hybrid DFT (HSE06) predicts that the (10-10) trigonal Rh2NiZn3 surface (P-3m1) (film thickness 10.8 Å) has a work function φ of 4.5 eV.
PBEsol+DMFT gives the (010) surface of La2Mn2CGe2 (C2/m) (6.1 Å film) a largest paramagnetic-state d-shell local moment at long times of 2.496 μB and a largest instantaneous d-shell moment m_inst of 2.936 μB.